Simulation summary

The Zr_{Ce} defect in cerium cobalt germanide (CeCoGe3) [I4mm, No. 107] (1 out of 5) was studied in r²SCAN+SOC, where its substitution energy equals 1.76 eV.
Within PET-OMat-S+D3(BJ) (machine-learned potential), Cu substituting for Te in Te [P3121] (1 in 27) is found to have a substitution energy of 0.57 eV.
Sn substituting for Sb (next to 4 Ga) in InGa4As2Sb3 [I-4m2] (1 in 15) was studied in GGA-PBEsol, where its substitution energy equals 0.72 eV.
The Nb_{Ta} defect (site 1 of 2) in tantalum tungsten molybdenum phosphide (TaWMoP3) [P-6m2, No. 187] (1 out of 6) was studied in r²SCAN+SOC, where its substitution energy equals -0.26 eV.
The Ca_{Ta} defect (12-fold site) in tantalum boride (Ta3B2) [P4/mbm, No. 127] (1 out of 18) was studied in r²SCAN+SOC, where its substitution energy equals 4.56 eV.
Within r²SCAN, the Ba_{K} defect (site 1 of 2) in potassium tantalum lead oxide (K3Ta2PbO9) [P-3m1, No. 164] (1 out of 6) is found to have a substitution energy of -4.89 eV.
Within GGA-PBEsol, chromium-site vanadium in Cr-Mn-Al compound CrMnAl [I4mm, No. 107] (1 out of 9) is found to have a substitution energy of -0.19 eV.
Within LDA, the Te_{S} defect (site 2 of 3) in tantalum palladium sulfide (Ta2PdS6) [C2/m, No. 12] (1 out of 18) (remark: doubtful: it includes the strain energy of another functional's geometry) is found to have a substitution energy of 1.25 eV.
Al substituting for Be in Li2BeSiTe4 [I-4] (1 in 4) was studied in BEEF-vdW, where its substitution energy equals 0.59 eV.
The As_{Te} defect in Cu2HgGeSe2Te2 [C2, No. 5] (1 out of 8) was studied in BEEF-vdW (remark: doubtful: it includes the strain energy of another functional's geometry), where its substitution energy equals 0.53 eV.
Within TM, Be substituting for Al (site 2 of 3) in Ga5Al3As8 [R3m] (1 in 9) (remark: doubtful: it includes the strain energy of another functional's geometry) is found to have a substitution energy of 1.05 eV.
The Cl_{O} defect (site 2 of 3) in barium iridium oxide (Ba2Ir3O8) [C2/m, No. 12] (1 out of 16) was studied in GGA-PBEsol, where its substitution energy equals 1.28 eV.
In substituting for Ga (next to 4 Sb) in Ga4Al2AsSb5 [P1] (1 in 12) was studied in PET-MAD-S 1.6 (machine-learned potential), where its substitution energy equals 0.15 eV.
Within r²SCAN, the P_{S} defect (site 3 of 7) in cadmium mercury zinc sulfide (Cd4HgZn2S7) [Cm, No. 8] (1 out of 21) is found to have a substitution energy of 2.57 eV.
Ru substituting for Fe (site 3 of 3) in Fe3PdNi4 [Pmma] (1 in 12) was studied in r²SCAN, where its substitution energy equals 0.65 eV.
Within r²SCAN+rVV10, germanium-site vanadium in GeS2 [I-42d, No. 122] (1 out of 16) is found to have a substitution energy of -1.09 eV.